DFT results

When CaMoN2 (P63/mmc, #194) is calculated with DFT (PBEsol), the incompressibility is 237 GPa.